First-principles data

1. HfO$_6$SnSr$_2$ in P4/m: RPBE calculated energy gap 3.06 eV
2. AlO$_3$Y in P3m1, at a pressure of 10 GPa: DFT (PBEsol) average electron effective mass 0.39 m_e
3. tetragonal LaO$_4$V, (100) in-plane biaxial strain of +1%: DFT-LDA (remark: doubtful) directionally averaged hole effective mass (harmonic mean) 1.438 m_e
4. ordered PbGeSe$_{1.5}$Te$_{1.5}$ in Cm, (001) in-plane biaxial strain of -3%: rVV10 V/N 29.2 Å^3/atom